Computed values

As measured, Sb2S3 (Pnma) has a formation enthalpy of -35.7 kcal/mol (291 K).
Q: What does TM give for orthorhombic Sb₂S₃ (remark: doubtful: it includes the strain energy of another functional's geometry)?
A: The heat of formation is -0.37 eV per atom.